DFT results

NbSe2S2 (C2/m), interstitial H
functional: r²SCAN+rVV10, against HSE06's band edges
formation energy of interstitial H⁺ at the valence-band top: 0.15 eV

MgHgSn2As4 (I-4), H interstitial
functional: r²SCAN+rVV10, against HSE06's band edges
formation energy of interstitial H⁺ at the valence-band top: 0.80 eV

RbLiHfS3 (Cmcm), interstitial H
functional: the study of a defect (r²SCAN, against HSE06's band edges)
formation energy of interstitial H⁺ at the valence-band top: -0.11 eV
defect's formation energy in mid-gap, under the growth that favours it: 1.15 eV

PbPtBr6 (C2/c), H interstitial
functional: the study of a defect (r²SCAN+rVV10, against HSE06's band edges)
formation energy of interstitial H⁺ at the valence-band top: -0.62 eV
defect's formation energy in mid-gap, under the growth that favours it: 0.64 eV

BiCuS (P1), H interstitial
functional: r²SCAN, against HSE06's band edges
formation energy of interstitial H⁺ at the valence-band top: 0.91 eV

BaAgTeF (R-3m), H interstitial
functional: the study of a defect (r²SCAN+rVV10, against HSE06's band edges)
formation energy of interstitial H⁺ at the valence-band top: 1.18 eV
defect's formation energy in mid-gap, under the growth that favours it: 0.37 eV

Ag2HgSnSeS3 (Cm), H interstitial
functional: r²SCAN+rVV10, against HSE06's band edges
formation energy of interstitial H⁺ at the valence-band top: 0.38 eV